First-principles data

monoclinic HfO2 [P21/c], vanadium (V, which isn't a vacancy) on Hf's site
functional: HSE06
remark: this method missed its lab check
highest stable charge q: 1 e
lower end of the stable charge-state range: -2 e